crystal  symmetry  method  shear modulus [GPa]  Young's modulus (Y) [GPa]
Ni3SeS  R3  DFT (PBEsol)  57  151
Hf3TeSe  I4mm  r²SCAN+rVV10  49  117
Au3PdMo7V  C2/m  DFT (r2SCAN)  76  204
Cs2CuTaSe4  P2/c  r²SCAN+rVV10  7  18
ThOTe  P4/nmm  DFT (r2SCAN)  29  68
NaZr8TaC8Sb2  R-3m  DFT (r2SCAN)  92  231
Cr3GaMn2S8  R-3m  DFT (r2SCAN)  37  98
Zn2CaBa2  I4/mmm  DFT (r2SCAN)  11  27
Ga4VSc  I-4m2  DFT (r2SCAN)  63  153
Chevrel-phase Mo3MgSe4  P-1  r²SCAN+rVV10  38  98
Tc7Pu4Ge6  Im-3m  DFT (PBEsol)  87  224
Ti6Zr4Cs8Si6O35Te  P1  DFT (r2SCAN)  34  84
VO5As  P4/n  r²SCAN+rVV10  48  109
Rh2LuB2  I4/mmm  DFT (r2SCAN)  106  257
CuNa2Cs3As2  P6_3/mmc  r²SCAN+rVV10  7  18
BaCu6Al5  I-42d  DFT (r2SCAN)  69  168
Co2ZrSi2  I4/mmm  DFT (r2SCAN)  125  311
NiPtGe2  Pmn21  DFT (r2SCAN)  63  165
Mn2Ge  P6_3/mmc  DFT (r2SCAN)  45  115
SnPbCs2Te4  P-1  r²SCAN+rVV10  4  12
Co2TeO6  P321  r²SCAN+U  79  207
Y2Si3O3N4 melilite  -  DFT (r2SCAN)  102  255
TiFeSr2O6  P4/mmm  r²SCAN+U  110  274
InCd2Au4  I4/mmm  DFT (r2SCAN)  12  35
ReSm2BC  Pnma  DFT (r2SCAN)  50  129
Mo3VCuS8  Pnnm  DFT (r2SCAN)  39  99
RuRe3C2  Pmn2_1  DFT (r2SCAN)  243  607
V3ZnO8  C2/m  r²SCAN+U  44  117
Pd8Fe  Immm  DFT (r2SCAN)  62  168
NiZr5Sb3  P6_3/mcm  DFT (r2SCAN)  69  174
ZnBeGe2As4  I-4  DFT (r2SCAN)  51  123
LiBSe2  P-4m2  r²SCAN+rVV10  28  74